When hexagonal HfWN2 in P-6m2, no. 187 is calculated with DFT (PBE), the volume is 11 Å³/atom.

We ran PBE+U on LiFeSnO4 in Imma and found that its formation energy is -2.0 eV atom⁻¹.

We ran DFT-LDA on cubic barium peroxide in Fm-3m, no. 225 and found that its near-Fermi-level density of states (DOS, window half-width ≈ 0.2 eV) is 2.958 states/eV per atom and its mean Fermi speed is 1.214 10⁵ m/s.

When monoclinic Ta6C5 in C2/m, no. 12 is calculated with PET-OMat-S (machine-learned potential), the isotropic shear modulus μ (Hill approximation) is 152.1 GPa, the Young's modulus (Voigt–Reuss–Hill average) is 382.4 GPa, the Poisson's ratio (Hill) is 0.258, the longitudinal sound velocity vl (polycrystalline) is 5.714 km s⁻¹, the transverse sound velocity vt of the polycrystalline aggregate is 3.265 km s⁻¹ and the Debye temperature ΘD from the average sound velocity is 470.2 K.